At the r²SCAN level, an O atom (bonded to 4 In; 3.12 Å from the defect) at an O vacancy holding two H (charge 0; as two H on metals; the missing O was bonded to 4 In; nearest metals In at 2.1 Å, In at 2.2 Å, In at 2.7 Å, In at 3.0 Å and In at 3.5 Å) in amorphous In-Zn-O with In:Zn = 2:1 (remark: not checked against measurements; a learned potential made the glass; the structure isn't a minimum in HSE06; with the core hole its sign may differ) shows an O 1s BE shift (initial state only) vs. mean O BE of the defect-free film of 0.44 eV and an initial-state O 1s core-level binding energy shift relative to the same atom in the defect-free structure of -0.02 eV.